Simulation summary

| Compound | Case | Functional | Remark | ¹⁷O quadrupolar coupling constant C_Q [MHz] |
|---|---|---|---|---|
| a-In-Ga-O (cation ratio In:Ga = 2:1) | O atom (bonded to 2 In and 2 Ga; 3.55 Å from the defect) at interstitial H (charge +1; as a hydroxyl; nearest metals In at 2.4 Å, In at 2.6 Å, In at 2.7 Å, In at 2.7 Å and Ga at 2.9 Å) | LAK on r2SCAN geometries | such values missed their lab check; a learned potential made the glass; the sign means little, as η is near 1 | -2.35 |